DFT results

Q: What does r2SCAN give for ScPt2Sn in Cmcm, #63?
A: The N(EF) with SOC is 0.31 per eV per atom.